{"formula": "polar o-phase (Pca21) Hf₀.₅Zr₀.₅O₂ (100) film with 6 layers of metal ions and vacuum on both sides", "case": "polar axis c, Hf and Zr in alternate planes, 1×2 cell, bare, doped with 1 Ce for Hf per 51 Å² cell, dopants in the middle layers", "xc": "PBEsol on r2SCAN+rVV10 geometries", "remark": "not checked against measurements; its sign can depend on which middle layer the dopants took", "Δ(ΔE_vac) on doping (higher minus lower vacuum-level face of the undoped film) [eV]": 0.04}
{"formula": "polar o-phase (Pca21) ZrO₂ (111) film with 6 layers of metal ions and vacuum on both sides", "case": "polar axis along c, 1×2 supercell (92 Å²) with 2 OH⁻ adsorbed on the positive surface and 2 H⁺ on the negative surface, 2 Y substituting for Zr and 1 oxygen vacancy, dopants in the outermost cation layer of the positive polar surface", "xc": "r2SCAN on r2SCAN+rVV10 geometries", "remark": "not checked against measurements; sensitive to the arrangement of H", "Δ[E_vac(+P face) − E_vac(−P face)] on doping [eV]": 0.02}
{"formula": "polar o-phase (Pca21) Hf₀.₅Zr₀.₅O₂ (001) film with 6 layers of metal ions and vacuum on both sides", "case": "polar axis c, Hf and Zr in alternate planes, 1×2 cell, with 2 × (OH⁻ added on the positive face and H⁺ added on the negative face), doped with 1 Y for Hf and 1 interstitial H per 53 Å² cell, dopants in the outermost cation layer at the polarization's positive face", "xc": "r2SCAN on r2SCAN+rVV10 geometries", "remark": "not checked against measurements; includes a lasting rearrangement of the host; sensitive to the arrangement of H", "Δ[E_vac(+P face) − E_vac(−P face)] on doping [eV]": -0.52}
{"formula": "a free-standing (001) film of 6 cation layers cut from polar orthorhombic (Pca21) ZrO2", "case": "polar axis c, 1×2 cell, with 2 × (OH⁻ added on the positive face and H⁺ added on the negative face), doped with 2 Ga for Zr and 1 O vacancy per 53 Å² cell, dopants in the outermost cation layer at the polarization's positive face", "xc": "LDA on r2SCAN+rVV10 geometries", "remark": "not checked against measurements; includes a lasting rearrangement of the host; sensitive to the arrangement of H", "Δ[E_vac(+P face) − E_vac(−P face)] on doping [eV]": -0.27}
{"formula": "unsupported w-ZnO(0001) film (P6_3mc, 7 cation layers)", "case": "2×2 cell, with 2 × (OH⁻ added on the positive face and H⁺ added on the negative face), doped with 2 N for O and 1 O vacancy per 36 Å² cell, dopants in the outermost cation layer at the polarization's negative face", "xc": "r2SCAN on r2SCAN+rVV10 geometries", "remark": "not checked against measurements; sensitive to the arrangement of H", "Δ[E_vac(+P face) − E_vac(−P face)] on doping [eV]": -0.40}
{"formula": "t-ZrO₂ (101) slab in vacuum (P42/nmc, 6 cation layers)", "case": "indexed on a 3.6 × 3.6 × 5.2 Å cell, with 2 H2O taken up on each face, doped with 2 N for O and 1 O vacancy per 45 Å² cell, dopants in the second cation layer", "xc": "r2SCAN on r2SCAN+rVV10 geometries", "remark": "not checked against measurements; includes a lasting rearrangement of the host; sensitive to the arrangement of H", "doping-induced change in the vacuum level difference (dopant-side surface minus opposite surface) [eV]": -0.53}
{"formula": "a free-standing (-111) film of 6 cation layers cut from monoclinic (P21/c) ZrO2", "case": "with 2 H2O taken up on each face, doped with 1 La for Zr and 1 interstitial H per 44 Å² cell, dopants in the outermost cation layer", "xc": "LDA on r2SCAN+rVV10 geometries", "remark": "not checked against measurements; sensitive to the arrangement of H", "doping-induced change in the vacuum level difference (dopant-side surface minus opposite surface) [eV]": -0.61}
{"formula": "free-standing (001) slab of monoclinic (P21/c) Hf₀.₅Zr₀.₅O₂ with 6 cation layers", "case": "Hf and Zr in alternate planes, 2×1 cell, bare, doped with 1 Si for Hf per 53 Å² cell, dopants in the middle layers", "xc": "LDA on r2SCAN+rVV10 geometries", "remark": "not checked against measurements; its sign can depend on which middle layer the dopants took", "Δ(ΔE_vac) on doping (higher minus lower vacuum-level face of the undoped film) [eV]": -0.04}
{"formula": "unsupported w-AlN(0001) film (P6_3mc, 7 cation layers)", "case": "2×2 lateral cell, 3 adsorbed OH⁻ on the positive polar face and 3 H⁺ on the negative one, 1 Sc on Al sites per 33 Å² in the first cation layer of the negative face", "xc": "r2SCAN on r2SCAN+rVV10 geometries", "remark": "not checked against measurements; sensitive to the arrangement of H", "Δ[E_vac(+P face) − E_vac(−P face)] on doping [eV]": -0.11}
{"formula": "free-standing (1̄11) slab of monoclinic (P21/c) HfO₂ with 6 cation layers", "case": "with 2 H2O taken up on each face, doped with 1 Ti for Hf per 44 Å² cell, dopants in the second cation layer", "xc": "r2SCAN+rVV10", "remark": "not checked against measurements; sensitive to the arrangement of H", "doping-induced change in the vacuum level difference (dopant-side surface minus opposite surface) [eV]": 0.21}
{"formula": "unsupported w-GaN(0001) film (P6_3mc, 7 cation layers)", "case": "2×2 cell, 3 OH⁻ on the positive face and 3 H⁺ on the negative face, 1 Sc substituting Ga per 35 Å² cell, dopants in the outermost cation layer of the positive face", "xc": "LDA on r2SCAN+rVV10 geometries", "remark": "not checked against measurements; sensitive to the arrangement of H", "Δ[E_vac(+P face) − E_vac(−P face)] on doping [eV]": 0.17}
{"formula": "polar o-phase (Pca21) ZrO₂ (111) film with 6 layers of metal ions and vacuum on both sides", "case": "silicon substituted for zirconium in the surface cation layer on the positive polar side, 1 per 92 Å² (1×2) cell, each cell with 2 OH⁻ added on the positive side and 2 H⁺ on the negative, polar axis along c", "xc": "r2SCAN+rVV10", "remark": "not checked against measurements; includes a lasting rearrangement of the host; sensitive to the arrangement of H", "Δ[E_vac(+P face) − E_vac(−P face)] on doping [eV]": -0.19}
{"formula": "unsupported w-AlN(0001) film (P6_3mc, 7 cation layers)", "case": "2×2 lateral cell, 3 adsorbed OH⁻ on the positive polar face and 3 H⁺ on the negative one, 1 Lu on Al sites per 33 Å² in the first cation layer of the negative face", "xc": "LDA on r2SCAN+rVV10 geometries", "remark": "not checked against measurements; sensitive to the arrangement of H", "Δ[E_vac(+P face) − E_vac(−P face)] on doping [eV]": -0.31}
{"formula": "polar o-phase (Pca21) Hf₀.₅Zr₀.₅O₂ (111) film with 6 layers of metal ions and vacuum on both sides", "case": "polar axis c, Hf and Zr in alternate planes, with 1 × (OH⁻ added on the positive face and H⁺ added on the negative face), doped with 1 Ti for Hf per 45 Å² cell, dopants in the outermost cation layer at the polarization's negative face", "xc": "r2SCAN+rVV10", "remark": "not checked against measurements; sensitive to the arrangement of H", "Δ[E_vac(+P face) − E_vac(−P face)] on doping [eV]": -0.12}
{"formula": "a free-standing (-111) film of 6 cation layers cut from monoclinic (P21/c) Hf0.5Zr0.5O2", "case": "Hf and Zr in alternate planes, with 2 H2O taken up on each face, doped with 2 N for O and 1 O vacancy per 44 Å² cell, dopants in the middle layers", "xc": "r2SCAN on r2SCAN+rVV10 geometries", "remark": "not checked against measurements; sensitive to the arrangement of H; its sign can depend on which middle layer the dopants took", "Δ(ΔE_vac) on doping (higher minus lower vacuum-level face of the undoped film) [eV]": 0.26}
{"formula": "a free-standing (-111) film of 6 cation layers cut from monoclinic (P21/c) ZrO2", "case": "with 2 H2O taken up on each face, doped with 2 Al for Zr and 1 O vacancy per 44 Å² cell, dopants in the outermost cation layer", "xc": "r2SCAN+rVV10", "remark": "not checked against measurements; includes a lasting rearrangement of the host; sensitive to the arrangement of H", "doping-induced change in the vacuum level difference (dopant-side surface minus opposite surface) [eV]": -0.73}
{"formula": "polar o-phase (Pca21) ZrO₂ (001) film with 6 layers of metal ions and vacuum on both sides", "case": "polar axis [001], (1×2) slab, 2 OH⁻/H⁺ adsorbed on the positive/negative faces and 1 Zr-site Sn per 53 Å² cell, dopants in the first cation layer of the negatively polarized face", "xc": "r2SCAN+rVV10", "remark": "not checked against measurements; sensitive to the arrangement of H", "Δ[E_vac(+P face) − E_vac(−P face)] on doping [eV]": 0.00}
{"formula": "free-standing (1̄11) slab of monoclinic (P21/c) Hf₀.₅Zr₀.₅O₂ with 6 cation layers", "case": "Hf and Zr in alternate planes, with 2 H2O taken up on each face, doped with 1 Sr for Hf and 1 O vacancy per 44 Å² cell, dopants in the middle layers", "xc": "LDA on r2SCAN+rVV10 geometries", "remark": "not checked against measurements; sensitive to the arrangement of H; its sign can depend on which middle layer the dopants took", "Δ(ΔE_vac) on doping (higher minus lower vacuum-level face of the undoped film) [eV]": -0.10}
{"formula": "polar o-phase (Pca21) ZrO₂ (001) film with 6 layers of metal ions and vacuum on both sides", "case": "polar axis along c, 1×2 supercell (53 Å²) with 2 OH⁻ adsorbed on the positive surface and 2 H⁺ on the negative surface, 2 Dy substituting for Zr and 1 oxygen vacancy, dopants in the outermost cation layer of the positive polar surface", "xc": "PBEsol on r2SCAN+rVV10 geometries", "remark": "not checked against measurements; includes a lasting rearrangement of the host; sensitive to the arrangement of H", "Δ[E_vac(+P face) − E_vac(−P face)] on doping [eV]": 0.20}